[rev-vdW-DF2] Al-terminated NiAl(100) with N at the transition state for inward diffusion, the least strongly bound of 10.6 N/nm² adsorbed atoms (7 per cell), the others staying on the surface, on the path between its preferred site in the top 2.15 Å and its preferred site 2.15 to 4.3 Å below the surface: vibrational frequency of N in the fixed host (lower of two modes across the path) = 464 cm⁻¹, vibrational frequency of N in the fixed host (higher of two modes across the path) = 760 cm⁻¹